Simulation summary

When Sr2Zn4GaAl3 (P-4m2) is calculated with DFT (r2SCAN), the electron occupation of the 3d subshell per zinc atom is 9.9, the occupied Zn 3d band center relative to the Fermi level is -7.45 eV, the electron occupation of the 4s subshell per gallium atom is 1.4, the occupied Ga 4s band center relative to the Fermi level is -6.13 eV, the electron occupation of the 4p subshell per gallium atom is 2.9 and the occupied Ga 4p band center relative to the Fermi level is -2.69 eV.
We ran DFT (r2SCAN) on In$_{2}$AuAg$_{2}$Pd$_{2}$ (C2/m, monoclinic) and found that its density of states at the Fermi level with spin-orbit coupling is 0.30 per eV per atom.
We ran hybrid DFT (HSE06) on LaMnPoO6 (C2/c) and found that its maximum magnitude of the atomic-sphere moment μ(Mn) is 3.33 μ_B.
We ran DFT (r2SCAN) on GaAu$_{2}$La (P6$_{3}$/mmc, hexagonal) and found that its average volume per atom is 22 Å^3/atom.
We ran DFT (r2SCAN) on BaThP$_{2}$O$_{8}$ (C2, monoclinic) and found that its formation energy relative to the convex hull is 23 meV atom⁻¹, its cohesive energy is 6.32 eV atom⁻¹, its ρ$_{calc}$ is 5.30 g cm⁻³ and its ΔH$_{f}$ (incl. SOC) is -3.197 eV atom⁻¹.
When Sc8CP3Te3 (R-3m) is calculated with DFT (r2SCAN), the interband contribution to ε$_{2}$ at 3 eV is 8.5 and the interband contribution to ε$_{2}$ at 5 eV is 8.1.
We ran r²SCAN+U+rVV10 on In$_{5}$MnI$_{7}$ (Cm, monoclinic) and found that its average volume per atom is 42 Å^3/atom.
When Ag1 As2 Cu1 Se4 (No. 42) is calculated with r²SCAN+rVV10, the reflectance at 450 nm is 49 %, the reflectance at 550 nm is 56 %, the reflectance at 633 nm is 62 % and the reflectance at 650 nm is 63 %.